Calculated properties

* Si(110) surface with all other sites capped by H, band of the Si-H stretch of SiH bonded to three Si (2 modes per cell) at the reacting site after the step Ga(CH3)3(g) → Ga(CH3)2* + CH3* (at two bonded surface atoms (bare Si and bare Si)), cell covering 1.3 square nanometres: PBEsol (remark: the product may have lower forms) mean internuclear distance r of the bonds taking part in the stretch 1.514 Å